When TiSnO$_{4}$ (space group I4$_{1}$md) is calculated with LDA, the formation energy is -2.72 eV per atom. We ran r2SCAN on CaMg$_{6}$In$_{2}$ (space group P4/mmm) and found that its formation energy is -0.16 eV per atom. We ran PBEsol on Mg$_{3}$ZnSe$_{4}$ (space group R$\bar{3}$m) and found that its formation energy is -1.03 eV per atom. We ran BLYP on Hf$_{2}$Ta$_{2}$CN$_{3}$ (space group P4mm) and found that its formation energy is -1.19 eV per atom. When Pb$_{5}$C$_{4}$Ge (space group I$\bar{4}$) is calculated with r2SCAN+rVV10, the formation energy is 1.21 eV per atom. We ran r2SCAN on BeZn2SeTe2 (space group P3m1) and found that its formation energy is -0.62 eV per atom. We ran PET-OMat-S (machine-learned potential) on Hf$_{4}$W (space group I4/m) and found that its formation energy is 0.08 eV per atom. When B$_{4}$CO$_{4}$ (space group I$\bar{4}$) is calculated with PBEsol, the formation energy is -1.79 eV per atom.